r2SCAN gives Ga3 Pd12 Ta1 [P4/mmm] a D(E_F) with spin-orbit interaction of 0.53 per eV per atom.

r2SCAN gives Au1 Hf2 Sb3 [P-4m2] a D(E_F) with spin-orbit interaction of 0.51 per eV per atom.

r2SCAN gives Au1 Pt2 Sn4 [R-3m] a D(E_F) with spin-orbit interaction of 0.29 per eV per atom.

r2SCAN predicts that L12 Pt3In [Pm-3m] has a D(E_F) with spin-orbit interaction of 0.70 per eV per atom.

r2SCAN predicts that Au1 Pt2 [I4/mmm] has a D(E_F) with spin-orbit interaction of 1.00 per eV per atom.

r²SCAN+rVV10 predicts that Au1 Ba1 Sb2 [Cmcm] has a D(E_F) with spin-orbit interaction of 0.34 per eV per atom.

r2SCAN gives As2 Ni7 Sn1 [I4/mmm] a D(E_F) with spin-orbit interaction of 0.53 per eV per atom.

r²SCAN+rVV10 gives BaAg2BiS4 [I-42m] a D(E_F) with spin-orbit interaction of 0.24 per eV per atom.

r2SCAN gives Al1 Au1 Ga1 [P4_2/mmc] a D(E_F) with spin-orbit interaction of 0.28 per eV per atom.

r2SCAN predicts that Pt4 Si4 Ti3 [Immm] has a D(E_F) with spin-orbit interaction of 0.49 per eV per atom and a cohesive energy with SOC of 5.72 eV per atom.

r2SCAN gives Pd1 Pt6 Sb1 [P4/mmm] a D(E_F) with spin-orbit interaction of 1.05 per eV per atom.

r2SCAN gives Ga3 Ir1 Si2 Y3 [P-62m] a D(E_F) with spin-orbit interaction of 0.22 per eV per atom.